DFT results

| Compound | Space group | Functional | Result |
|---|---|---|---|
| AgBi₂TaO₆ | P2₁/c | r2SCAN meta-GGA | Ag 4d electron count per atom (filled states) 9.8; DOS-weighted average of E − E_VBM over occupied Ag 4d states -2.29 eV; Bi 6s electron count per atom (filled states) 1.7; DOS-weighted average of E − E_VBM over occupied Bi 6s states -8.43 eV; Bi 6p electron count per atom (filled states) 1.3; DOS-weighted average of E − E_VBM over occupied Bi 6p states -4.18 eV |
| CaMg₃Ta₂N₆ | C2/m | r2SCAN meta-GGA | Ta 5d electron count per atom (filled states) 2.7; DOS-weighted average of E − E_VBM over occupied Ta 5d states -3.61 eV; N 2p electron count per atom (filled states) 4.5; DOS-weighted average of E − E_VBM over occupied N 2p states -2.50 eV |
| LaTiAsO | P4/nmm | r2SCAN meta-GGA | La 5d electron count per atom (filled states) 1.4; occupied La 5d band center relative to the Fermi level -4.35 eV; La 4f electron count per atom (filled states) 0.2; occupied La 4f band center relative to the Fermi level -3.71 eV; Ti 3d electron count per atom (filled states) 2.9; occupied Ti 3d band center relative to the Fermi level -1.63 eV |
| YPdCu₄ | P6̄m2 | r2SCAN meta-GGA | Y 4d electron count per atom (filled states) 2.1; occupied Y 4d band center relative to the Fermi level -2.91 eV; Pd 4d electron count per atom (filled states) 9.4; occupied Pd 4d band center relative to the Fermi level -3.58 eV; Cu 3d electron count per atom (filled states) 9.8; occupied Cu 3d band center relative to the Fermi level -3.11 eV |